## gaseous SiH3(dmp), name: (3-dimethylaminopropyl)silane
G0W0@ωB97X-D3(BJ)//ωB97X-D3(BJ) results
binding energy of occupied level 7, counted from the highest, with levels of like energy grouped: 13.0 eV
binding energy of occupied level 8, counted from the highest, with levels of like energy grouped: 13.4 eV
binding energy of occupied level 9, counted from the highest, with levels of like energy grouped: 14.2 eV
binding energy of occupied level 10, counted from the highest, with levels of like energy grouped: 14.6 eV
binding energy of occupied level 11, counted from the highest, with levels of like energy grouped: 15.0 eV
binding energy of occupied level 12, counted from the highest, with levels of like energy grouped: 15.6 eV

## gaseous Si(vinyl)Cl3, name: trichloro(vinyl)silane
G0W0@ωB97X-D3(BJ)//ωB97X-D3(BJ) results
binding energy of occupied level 7, counted from the highest, with levels of like energy grouped: 14.6 eV
binding energy of occupied level 8, counted from the highest, with levels of like energy grouped: 14.7 eV
binding energy of occupied level 9, counted from the highest, with levels of like energy grouped: 15.3 eV
binding energy of occupied level 10, counted from the highest, with levels of like energy grouped: 16.5 eV
binding energy of occupied level 11, counted from the highest, with levels of like energy grouped: 17.8 eV
binding energy of occupied level 12, counted from the highest, with levels of like energy grouped: 20.0 eV

## gaseous ZrOBr2, name: dibromooxozirconium
G0W0@ωB97X-D3(BJ)//ωB97X-D3(BJ) results
remark: not checked against measurements
binding energy of occupied level 7, counted from the highest, with levels of like energy grouped: 12.9 eV
binding energy of occupied level 8, counted from the highest, with levels of like energy grouped: 23.6 eV
binding energy of occupied level 9, counted from the highest, with levels of like energy grouped: 26.7 eV
binding energy of occupied level 10, counted from the highest, with levels of like energy grouped: 38.8 eV

## gaseous HfMeCl, name: chloro(methyl)hafnium
G0W0@ωB97X-D3(BJ)//ωB97X-D3(BJ) results
remark: not checked against measurements
binding energy of occupied level 7, counted from the highest, with levels of like energy grouped: 24.3 eV

## gaseous tBu-amd, name: the neutral radical of the N,N'-di-tert-butylacetamidinato ligand
G0W0@ωB97X-D3(BJ)//ωB97X-D3(BJ) results
remark: not checked against measurements
binding energy of occupied level 7, counted from the highest, with levels of like energy grouped: 12.0 eV
binding energy of occupied level 8, counted from the highest, with levels of like energy grouped: 12.3 eV
binding energy of occupied level 9, counted from the highest, with levels of like energy grouped: 12.8 eV
binding energy of occupied level 10, counted from the highest, with levels of like energy grouped: 12.9 eV
binding energy of occupied level 11, counted from the highest, with levels of like energy grouped: 13.2 eV
binding energy of occupied level 12, counted from the highest, with levels of like energy grouped: 13.3 eV

## gaseous Ge(OEt)2, name: diethoxogermanium
G0W0@ωB97X-D3(BJ)//ωB97X-D3(BJ) results
binding energy of occupied level 7, counted from the highest, with levels of like energy grouped: 14.0 eV
binding energy of occupied level 8, counted from the highest, with levels of like energy grouped: 14.2 eV
binding energy of occupied level 9, counted from the highest, with levels of like energy grouped: 14.6 eV
binding energy of occupied level 10, counted from the highest, with levels of like energy grouped: 15.6 eV
binding energy of occupied level 11, counted from the highest, with levels of like energy grouped: 15.8 eV
binding energy of occupied level 12, counted from the highest, with levels of like energy grouped: 16.3 eV

## gaseous TiCp(OH)2, name: (cyclopentadienyl)dihydroxotitanium
G0W0@ωB97X-D3(BJ)//ωB97X-D3(BJ) results
remark: not checked against measurements
binding energy of occupied level 7, counted from the highest, with levels of like energy grouped: 13.4 eV
binding energy of occupied level 8, counted from the highest, with levels of like energy grouped: 13.5 eV
binding energy of occupied level 9, counted from the highest, with levels of like energy grouped: 14.0 eV
binding energy of occupied level 10, counted from the highest, with levels of like energy grouped: 16.0 eV
binding energy of occupied level 11, counted from the highest, with levels of like energy grouped: 17.8 eV
binding energy of occupied level 12, counted from the highest, with levels of like energy grouped: 18.2 eV

## gaseous AlHPh, name: hydrido(phenyl)aluminium
G0W0@ωB97X-D3(BJ)//ωB97X-D3(BJ) results
remark: not checked against measurements
binding energy of occupied level 7, counted from the highest, with levels of like energy grouped: 12.6 eV
binding energy of occupied level 8, counted from the highest, with levels of like energy grouped: 12.9 eV
binding energy of occupied level 9, counted from the highest, with levels of like energy grouped: 13.9 eV
binding energy of occupied level 10, counted from the highest, with levels of like energy grouped: 14.2 eV
binding energy of occupied level 11, counted from the highest, with levels of like energy grouped: 14.5 eV
binding energy of occupied level 12, counted from the highest, with levels of like energy grouped: 14.9 eV

## gaseous GaS, name: gallium monosulfide
G0W0@ωB97X-D3(BJ)//ωB97X-D3(BJ) results
remark: not checked against measurements
binding energy of occupied level 7, counted from the highest, with levels of like energy grouped: 20.8 eV
binding energy of occupied level 8, counted from the highest, with levels of like energy grouped: 27.4 eV

## gaseous PH2(NMe2), name: (dimethylamino)phosphine
G0W0@ωB97X-D3(BJ)//ωB97X-D3(BJ) results
binding energy of occupied level 7, counted from the highest, with levels of like energy grouped: 15.6 eV
binding energy of occupied level 8, counted from the highest, with levels of like energy grouped: 16.0 eV
binding energy of occupied level 9, counted from the highest, with levels of like energy grouped: 19.2 eV

## gaseous SeCl, name: selenium monochloride
G0W0@ωB97X-D3(BJ)//ωB97X-D3(BJ) results
remark: not checked against measurements
binding energy of occupied level 7, counted from the highest, with levels of like energy grouped: 14.0 eV
binding energy of occupied level 8, counted from the highest, with levels of like energy grouped: 14.3 eV
binding energy of occupied level 9, counted from the highest, with levels of like energy grouped: 20.9 eV
binding energy of occupied level 10, counted from the highest, with levels of like energy grouped: 21.9 eV
binding energy of occupied level 11, counted from the highest, with levels of like energy grouped: 26.6 eV

## gaseous Se(NEt2)(OH), name: (diethylamido)(hydroxo)selenium
G0W0@ωB97X-D3(BJ)//ωB97X-D3(BJ) results
binding energy of occupied level 7, counted from the highest, with levels of like energy grouped: 13.0 eV
binding energy of occupied level 8, counted from the highest, with levels of like energy grouped: 13.3 eV
binding energy of occupied level 9, counted from the highest, with levels of like energy grouped: 13.9 eV
binding energy of occupied level 10, counted from the highest, with levels of like energy grouped: 14.5 eV
binding energy of occupied level 11, counted from the highest, with levels of like energy grouped: 15.7 eV
binding energy of occupied level 12, counted from the highest, with levels of like energy grouped: 16.3 eV

## gaseous SbF2, name: antimony difluoride
G0W0@ωB97X-D3(BJ)//ωB97X-D3(BJ) results
remark: not checked against measurements
binding energy of occupied level 7, counted from the highest, with levels of like energy grouped: 15.4 eV
binding energy of occupied level 8, counted from the highest, with levels of like energy grouped: 16.0 eV
binding energy of occupied level 9, counted from the highest, with levels of like energy grouped: 18.8 eV
binding energy of occupied level 10, counted from the highest, with levels of like energy grouped: 19.4 eV
binding energy of occupied level 11, counted from the highest, with levels of like energy grouped: 36.0 eV

## gaseous GeCl3(OCH2CF3), name: trichloro(2,2,2-trifluoroethoxy)germane
G0W0@ωB97X-D3(BJ)//ωB97X-D3(BJ) results
binding energy of occupied level 7, counted from the highest, with levels of like energy grouped: 13.4 eV
binding energy of occupied level 8, counted from the highest, with levels of like energy grouped: 14.7 eV
binding energy of occupied level 9, counted from the highest, with levels of like energy grouped: 14.8 eV
binding energy of occupied level 10, counted from the highest, with levels of like energy grouped: 15.5 eV
binding energy of occupied level 11, counted from the highest, with levels of like energy grouped: 15.5 eV
binding energy of occupied level 12, counted from the highest, with levels of like energy grouped: 15.8 eV

## gaseous WEtF5, name: ethylpentafluorotungsten
G0W0@ωB97X-D3(BJ)//ωB97X-D3(BJ) results
remark: not checked against measurements
binding energy of occupied level 7, counted from the highest, with levels of like energy grouped: 15.6 eV
binding energy of occupied level 8, counted from the highest, with levels of like energy grouped: 15.9 eV
binding energy of occupied level 9, counted from the highest, with levels of like energy grouped: 16.2 eV
binding energy of occupied level 10, counted from the highest, with levels of like energy grouped: 16.9 eV
binding energy of occupied level 11, counted from the highest, with levels of like energy grouped: 17.4 eV
binding energy of occupied level 12, counted from the highest, with levels of like energy grouped: 17.7 eV

## gaseous BiF2, name: bismuth difluoride
G0W0@ωB97X-D3(BJ)//ωB97X-D3(BJ) results
remark: not checked against measurements
binding energy of occupied level 7, counted from the highest, with levels of like energy grouped: 14.5 eV
binding energy of occupied level 8, counted from the highest, with levels of like energy grouped: 15.0 eV
binding energy of occupied level 9, counted from the highest, with levels of like energy grouped: 19.4 eV
binding energy of occupied level 10, counted from the highest, with levels of like energy grouped: 20.2 eV
binding energy of occupied level 11, counted from the highest, with levels of like energy grouped: 35.0 eV

## gaseous MnCp(CO)2(N2), name: dicarbonyl(cyclopentadienyl)(dinitrogen)manganese
G0W0@ωB97X-D3(BJ)//ωB97X-D3(BJ) results
remark: not checked against measurements
binding energy of occupied level 7, counted from the highest, with levels of like energy grouped: 13.8 eV
binding energy of occupied level 8, counted from the highest, with levels of like energy grouped: 14.3 eV
binding energy of occupied level 9, counted from the highest, with levels of like energy grouped: 14.3 eV
binding energy of occupied level 10, counted from the highest, with levels of like energy grouped: 15.0 eV
binding energy of occupied level 11, counted from the highest, with levels of like energy grouped: 15.4 eV
binding energy of occupied level 12, counted from the highest, with levels of like energy grouped: 15.8 eV

## gaseous SbMe2, name: dimethylantimony
G0W0@ωB97X-D3(BJ)//ωB97X-D3(BJ) results
remark: not checked against measurements
binding energy of occupied level 7, counted from the highest, with levels of like energy grouped: 15.9 eV
binding energy of occupied level 8, counted from the highest, with levels of like energy grouped: 16.4 eV
binding energy of occupied level 9, counted from the highest, with levels of like energy grouped: 22.1 eV
binding energy of occupied level 10, counted from the highest, with levels of like energy grouped: 22.7 eV

## gaseous RuCl2(CO)4, name: tetracarbonyldichlororuthenium
G0W0@ωB97X-D3(BJ)//ωB97X-D3(BJ) results
remark: not checked against measurements
binding energy of occupied level 7, counted from the highest, with levels of like energy grouped: 11.8 eV
binding energy of occupied level 8, counted from the highest, with levels of like energy grouped: 12.0 eV
binding energy of occupied level 9, counted from the highest, with levels of like energy grouped: 12.2 eV
binding energy of occupied level 10, counted from the highest, with levels of like energy grouped: 15.8 eV
binding energy of occupied level 11, counted from the highest, with levels of like energy grouped: 17.2 eV
binding energy of occupied level 12, counted from the highest, with levels of like energy grouped: 17.6 eV

## gaseous Si(OH)(OEt)2, name: diethoxo(hydroxo)silicon
G0W0@ωB97X-D3(BJ)//ωB97X-D3(BJ) results
remark: not checked against measurements
binding energy of occupied level 7, counted from the highest, with levels of like energy grouped: 13.3 eV
binding energy of occupied level 8, counted from the highest, with levels of like energy grouped: 13.5 eV
binding energy of occupied level 9, counted from the highest, with levels of like energy grouped: 13.8 eV
binding energy of occupied level 10, counted from the highest, with levels of like energy grouped: 13.8 eV
binding energy of occupied level 11, counted from the highest, with levels of like energy grouped: 14.1 eV
binding energy of occupied level 12, counted from the highest, with levels of like energy grouped: 14.5 eV